Simulation summary

PBEsol ΔSCF on HSE06 geometries predicts that a Si atom (bonded to 5 O at 1.65 to 1.83 Å; 1.8 Å from the defect's centre; 4.7 Å into the amorphous SiO2 from the interface) at an O dangling bond (backed by one Si) (charge -1; 5.8 Å into the amorphous SiO2 from the interface) in a stack of SiO2/Si(110) stack (remark: atoms' shifts narrowly missed their lab check; one small model of the interface; atoms move off their sites; the frozen core made Si's shifts 12% too large in test molecules; includes this model's interface dipole) has a Si 2p core-level shift relative to the mean binding energy inside defect-free Si of 2.66 eV, an initial-state part of ΔEB(Si 2p) w.r.t. the mean EB of interior sites in the Si with the defect absent of 0.50 eV and a final-state relaxation part of the Si 2p chemical shift vs. the average line inside defect-free silicon of 2.16 eV.
HSE06 ΔSCF predicts that a Si atom (bonded to 4 N at 1.73 to 1.74 Å; 5.5 Å into the amorphous Si3N4 from the interface) in a stack of Si3N4 on Si(111) (remark: atoms' shifts narrowly missed their lab check; one small model of the interface; the frozen core made Si's shifts 12% too large in test molecules; includes this model's interface dipole) has a ΔBE(Si 2p) vs. the mean in the Si interior of 2.52 eV.